ωB97M-V/SMD//B3LYP-D4 gives H2F3⁻-mediated Si–N bond breaking in the Si(NH2)(OH)2-N(SiH3)2 cluster model of silicon nitride in water (3 extra explicit H2O, [etchant] = 1 M, associative alternative to the lowest pathway found) (remark: this method missed its lab check; ωB97M-V's Si-N barriers are far below those from measured etch rates) a largest free energy barrier at 25 °C measured from the reactants or any preceding minimum of 32.5 kJ mol⁻¹.
HSE06 predicts that Re on Al's site in Al7BN8 [Cm] (an ordered alloy, on the 4b site with 4 N neighbours at a mean 1.90 Å, with the pure elements as reservoirs) (remark: a hybrid suits this metal reservoir poorly; not checked against measurements) has a formation energy with the Fermi level at midgap of 5.91 eV, a q minimizing the formation energy E_f(q) at E_F = E_g/2 above the VBM of 1 e, a formation energy at the VBM for charge state +4 of -0.95 eV, a formation energy at the VBM for charge state +3 of -0.41 eV, a formation energy at the VBM for charge state +2 of 0.99 eV and a formation energy at the VBM for charge state +1 of 3.39 eV.
ωB97M-V/SMD//B3LYP-D4 gives the reaction of OH⁻ with SiF3-CH2NH2 in water that breaks the Si-C bond (cluster model of an as-made or post-plasma low-k film) (extra explicit waters: 3, etchant: 1 M, mechanism: associative) (remark: this method missed its lab check) a ΔG of the reactant complex vs. separated reactants (25 °C) of 30.3 kJ mol⁻¹, a Gibbs free energy of the first transition state (Si-O bond formation and H transfer) relative to the separated reactants at 25 °C of 41.6 kJ mol⁻¹, a ΔG for forming the first intermediate, an adduct, from the separate reactants at 25 °C of -65.8 kJ mol⁻¹, a Gibbs free energy of TS2 (Si–O bond formation with H transfer) relative to the separated reactants at 25 °C of -19.6 kJ mol⁻¹, a relative free energy at 25 °C of the adduct formed as the second intermediate, with the sum of the isolated reactants set to zero of -57.2 kJ mol⁻¹ and a Gibbs energy of the third transition state relative to the separated reactants (Si-C breaking and H transfer, 25 °C) of 42.9 kJ mol⁻¹.
optB88-vdW on rev-vdW-DF2 geometries predicts that an ordered monolayer of the silanetriol C10H7F17O3Si (O-H* + R-Si(OH)3 → O-Si(OH)2R* + H2O, R = 1H,1H,2H,2H-perfluorodecyl) on 4H-SiC(0001), with one OH on each top Si atom (2.44 molecules per nm², 1 per cell) (remark: this kind of calculation missed its lab check; on the hexagonally stacked one of this polytype's two terraces; such changes were mostly too negative; the silanes aren't cross-linked; the uncoated slab has two close forms, which differ in work function) has a work function change upon coating (vacuum level shift, no band bending) of 0.29 eV.
r2SCAN gives the Zn vacancy at the threading edge (a-type) dislocation in ZnO [P63mc] (Burgers vector 1/3⟨11-20⟩, line along [0001], glide plane (1-100), core structure: 8 ring, one defect per 10.4 Å of line) a separation between the most favourable binding site and the centre of the dislocation core in charge state -1 of 0.5 Å.
r2SCAN-D4/SMD//B3LYP-D4 predicts that the cleavage of the Si–Ge bond by HF in water for the SiH2(GeH3)-GeH3 cluster model of SiGe (extra explicit waters: 4, etchant: 1 M, mechanism: associative) (remark: this method missed its lab check; a structure keeps a stray imaginary mode; ωB97M-V's barriers for Ge and SiGe are far above those from measured etch rates) has a largest free energy barrier at 25 °C measured from the reactants or any preceding minimum of 94.3 kJ mol⁻¹ and a log10 of the pseudo-first-order Eyring rate constant per bond in s⁻¹ at 25 °C and 1 mol/L etchant of -3.7.
rev-vdW-DF2 predicts that the band of the rock of CH3 bonded to Si (the higher in wavenumber of 2 such; 3 modes per cell) at the reacting site after the step SiMe3(NMe2) → SiMe3* + NMe2* on bare m-ZrO2(-111) (A_cell = 1.3 nm²) (remark: such values missed their lab check in r2SCAN+rVV10; the product may have lower forms) has an intensity-weighted band centre (harmonic) of 828 cm⁻¹.
PBEsol gives Hf0.5Zr0.5O2:Eu (Pca2₁, 12.5% cation-site substitution, 3.12% of O sites vacant for charge balance) (fully relaxed (zero stress), one Hf14Zr14Eu4O62 SQS realization, single ferroelectric domain, Voigt axes 1 ∥ long lattice vector and 3 ∥ P counted from fluorite) (remark: not checked against measurements) a stiffness tensor element c11 of 313 GPa, a stiffness tensor element c22 of 359 GPa, a stiffness tensor element c33 of 362 GPa, a stiffness tensor element c23 of 129 GPa, a stiffness tensor element c13 of 113 GPa and a stiffness tensor element c12 of 139 GPa.
ωB97M-V//ωB97X-D3(BJ) gives the gas-phase dissociative electron attachment e⁻ + Cu(OH)(iPr-amd) → Cu(iPr-amd) + OH⁻ (iPr-amd: N,N'-diisopropylacetamidinato) (remark: not checked against measurements) a thermochemical threshold at 0 K of 1.46 eV.
PBEsol on HSE06 geometries gives the Mg-Nb pair (Mg_Hf–Nb_Hf) in monoclinic HfO2 [P21/c] (charge -2, spin 1/2, about C1 symmetry, nucleus: Mg with 6 O at 2.05 to 2.28 Å, part of the defect, 3.78 Å from the atom with the most spin) (remark: the isotropic part lacks core polarization) an A_iso(²⁵Mg) of -1.29 MHz and an axial component b of the ²⁵Mg hyperfine tensor (A_∥ = A_iso + 2b) of -0.14 MHz.
ωB97X-D3(BJ) predicts that the product complex of the gas-phase ligand exchange Cu(hfac)(cod) + AlH3 → CuH(cod) + AlH2(hfac) (singlet; cod: 1,5-cyclooctadiene, hfac: hexafluoroacetylacetonate) has an aluminum–oxygen distance for the bond that the reaction forms of 1.88 Å and a Mayer bond order of the Al–O bond formed in the reaction of 1.14.
PBEsol gives Co substituting for Al at the coincidence interface of IrAl(110) with O-terminated α-quartz SiO2(0001) (one solute atom per 1.27 nm², matched at 10:6 surface cells, rotated by 0°, SiO2 strained by 1.4% and -0.6%) (remark: not checked against measurements; an idealized interface, with no sites tried inside the SiO2; the partner has distorted) an energy of the solute at its most stable segregation site minus that on a substitutional site in bulk IrAl of 0.56 eV.
r2SCAN+rVV10//rev-vdW-DF2 gives solid Mn2(C7H12N3)2(C5H5)2 (C7H12N3 has SMILES C1CN=C2[N-]CCCN2C1) (molecular crystal, space group P-1, 1 formula unit per primitive cell) (remark: the same calculation in rev-vdW-DF2 missed its lab check on differences between like compounds; melting and decomposition are ignored; the crystal's bond lengths may be wrong, to judge by measurements; a very soft mode may overstate the entropy and pressure) a decimal logarithm of the saturated vapour pressure in Pa at 25 °C of -11.7, a decimal logarithm of the saturated vapour pressure in Pa at 200 °C of -0.7, a decimal logarithm of the saturated vapour pressure in Pa at 250 °C of 1.1, a decimal logarithm of the saturated vapour pressure in Pa at 300 °C of 2.6 and a sublimation temperature T_sub at a vapour pressure of 1 mmHg of 557 K.
LDA predicts that Zr-site co-substituted BaZrO3 perovskite (1 Sc + 1 Nb, 8-f.u. cell) (lowest-energy arrangement found, stress-free, space group C2/m, pseudocubic axes with a ≤ b ≤ c, single domain at 0 K, clamped strain) (remark: the same calculation in r2SCAN+rVV10 missed its lab check) has a lowest principal value of the static dielectric constant κ of 52.7, a median eigenvalue of the static permittivity tensor ε_s of 55.9 and a largest principal component of the total (electronic + ionic) static dielectric tensor of 64.8.
PBEsol ΔSCF on r2SCAN+rVV10 geometries predicts that an Al atom (in C2H6Al; bonded to 2 C, and to O of the surface) of the adsorbed product of the step O-H* + AlMe3 → O-AlMe2* + CH4 on OH/H-terminated Si0.5Ge0.5(100) (OH on Si and H on Ge of each dimer, alternating sides along the row) (surface coverage 0.82 nm⁻²) (remark: not checked against measurements; one random arrangement of the alloy; the product may have lower forms) has a core-level shift (CLS) of Al 2p3/2 relative to aluminum coordinated to 3 C in the free AlMe3 molecule of -0.84 eV.
PW6B95-D3(BJ)//ωB97X-D3(BJ) predicts that the gas-phase ligand-exchange reaction TiHCl3 + SiH4 → TiH2Cl2 + SiH3Cl (remark: not checked against measurements) has an enthalpy change from reactants to products at 298 K of 111.6 kJ mol⁻¹.
optB88-vdW//rev-vdW-DF2 predicts that AlClI3* dissociating to AlClI2* + I* on Al/Cu-terminated θ-CuAl2(101) (remark: the same calculation in rev-vdW-DF2 missed its lab check) has a reaction barrier measured from the adsorbed reactant of 0.34 eV.
PBEsol predicts that AlP [F-43m] (shear plane (111), shear direction [1-10], remaining stresses zero) has a shear component of the Cauchy stress at an imposed shear strain of 21% of 5.97 GPa, a shear component of the Cauchy stress at an imposed shear strain of 24.5% of 6.39 GPa, a shear component of the Cauchy stress at an imposed shear strain of 28% of 6.55 GPa, a shear component of the Cauchy stress at an imposed shear strain of 31.5% of 6.48 GPa and a shear component of the Cauchy stress at an imposed shear strain of 35% of 6.15 GPa.
r2SCAN+rVV10 gives a loss peak (mostly the scissor of NH2 bonded to Si) in the infrared difference spectrum (after less before, reacting groups only, field normal to the surface, 20 cm-1 line width) of the step N-HfCl3* + NH3 → N-HfCl2(NH2)* + HCl (earlier: HfCl4 binds at N-H and loses Cl as HCl) on β-Si3N4(0001) with 6.0 NH2 and 6.0 NH per nm² (1.5 nm² cell) (remark: such values missed their lab check in r2SCAN+rVV10; the product may have lower forms) a harm. freq. of 1554 cm⁻¹.
harmonic transition-state theory on optB88-vdW//rev-vdW-DF2 predicts that the reaction CH3C* → CH3* + C* on Al/Co-terminated CoAl(110) (remark: the same calculation in rev-vdW-DF2 missed its lab check on barriers) has a log₁₀(k_−1/s⁻¹), reverse step, per site with θ = 1 for each reacting adsorbate, T = 300 °C of 3.6.
r2SCAN+rVV10 predicts that the band of the symmetric N-H stretch of NH2 bonded to N and Ru (one mode per cell) at the reacting site after the step O-Ru(EtCp)* + N2H4 → O-Ru(NHNH2)* + EtCpH (earlier: Ru(EtCp)(dmpd) binds at O-H and loses dmpd as Hdmpd; dmpd = 2,4-dimethylpentadienyl) on α-cristobalite SiO2(101) with 4.9 single silanols per nm² (1.6 nm² cell) (remark: the product may have lower forms) has a mean internuclear distance r of the bonds taking part in the stretch of 1.018 Å and a k_∥ (Cartesian, interatomic, along the bond) of 39.2 eV/Å².
r2SCAN ΔSCF on r2SCAN+rVV10 geometries gives a Ge atom (in GeH3; bonded to 3 H, and to 3 Cu of the surface) of the adsorbed product of the step GeH4 → GeH3* + H* on Cu(111) (clean surface) (surface coverage 1.14 nm⁻²) (remark: its lab check passed, but had no case like this; a 3p hole stands in for the 3d one; the product may have lower forms) a Ge 3d5/2 binding energy (referenced to the Fermi level, calibrated to one measured line) of 29.31 eV.
r2SCAN+rVV10 gives the reaction Br(surface) + HF(g) → F(surface) + HBr(g) on Br-terminated Si(100)-(2×1), one Br per dimer atom, after substituting F for 1.7 Br per nm² (A = 1.18 nm² per surface cell) (remark: this method missed its lab check on metals) an average reaction energy from zero to this coverage of -0.17 eV and a mean energy change of the reaction on going from 0.8 nm⁻² to this coverage of -0.17 eV.
PBEsol on r2SCAN geometries gives Re diffusing by the vacancy mechanism in RuTi [Pm-3m] (substituting for Ru, as a complex with a vacant Ru site) (remark: not checked against measurements) a vacancy–solute binding energy, positive for attraction of 0.00 eV.